DFT results

shorted FeCAP made of (001)-oriented Pca21 Hf$_{0.5}$Zr$_{0.5}$O$_2$ and (111)-oriented, zirconium-terminated ZrN electrodes, thickness: 8 cation planes, alloy: ordered, electrodes: ZrN (B1) strained to the film, model: abrupt single-domain, P reference: cubic fluorite by RPBE on r²SCAN+rVV10 geometries (remark: the same calculation in r2SCAN+rVV10 missed its lab check; the electrode is strained by up to 6.7%; a band edge is near the Fermi level in r2SCAN+rVV10, so carriers may spill into the film; includes any change in the interface's bonding) -> ΔΦ$_B$ for electrons (P away from electrode − P toward electrode) 0.61 eV
shorted FeCAP made of (001)-oriented Pca21 HfO$_2$ and (111)-oriented, nitrogen-terminated VN electrodes, film thickness 8 cation planes, misfit strain taken up by rock-salt VN, sharp interfaces, no domain walls, P measured from cubic fluorite by PBEsol on r²SCAN+rVV10 geometries (remark: the same calculation in r2SCAN+rVV10 missed its lab check; an electrode reconstructed; includes any change in the interface's bonding) -> ΔΦ$_B$ for electrons (P away from electrode − P toward electrode) -1.46 eV